Calculated properties

With HSE06, we obtain for substitutional Sn complexed with an interstitial C atom in c-Si (charge +1, spin 1/2, about Cs symmetry, nucleus: Si with 1 C at 1.78 Å and 3 Si at 2.31 to 2.65 Å, 1.78 Å from the atom with the most spin) (remark: sensitive to the k-mesh; rough, as it's sensitive to the k-mesh; the isotropic part lacks core polarization) a ²⁹Si Fermi contact term of 38.9 MHz and a ²⁹Si anisotropic hyperfine parameter b (with A∥ = a + 2b) of -0.91 MHz.